In0.1875Al0.8125As/GaAs on In0.625Ga0.375P(001); HSE06 + spin-orbit coupling; electron barrier from In0.1875Al0.8125As into GaAs: -0.315 eV; hole barrier from In0.1875Al0.8125As into GaAs: -0.491 eV; calculated band gap Eg of In0.1875Al0.8125As: 1.95 eV; calculated band gap Eg of GaAs: 1.14 eV
CdSe0.3125S0.6875/Hg0.375Cd0.625S0.6875Se0.3125 heterojunction on a (001) InP substrate; HSE06 + spin-orbit coupling; electron barrier from CdSe0.3125S0.6875 into Hg0.375Cd0.625S0.6875Se0.3125: -0.470 eV; hole barrier from CdSe0.3125S0.6875 into Hg0.375Cd0.625S0.6875Se0.3125: -0.219 eV; calculated band gap Eg of CdSe0.3125S0.6875: 1.79 eV; calculated band gap Eg of Hg0.375Cd0.625S0.6875Se0.3125: 1.10 eV
In0.75Al0.25As0.5Sb0.5/InAs0.375Sb0.625 on In0.75Al0.25As0.5Sb0.5(001); HSE06 + spin-orbit coupling (remark: a layer has next to no gap); electron barrier from In0.75Al0.25As0.5Sb0.5 into InAs0.375Sb0.625: -0.280 eV; hole barrier from In0.75Al0.25As0.5Sb0.5 into InAs0.375Sb0.625: -0.292 eV; calculated band gap Eg of In0.75Al0.25As0.5Sb0.5: 0.548 eV; calculated band gap Eg of InAs0.375Sb0.625: -0.0243 eV
KNbO3/Y0.5La0.5ScO3 heterojunction on a (001) KTaO3 substrate; a dielectric-dependent hybrid + spin-orbit coupling (remark: this method failed a lab check: barrier for electrons); electron barrier from KNbO3 into Y0.5La0.5ScO3: 3.23 eV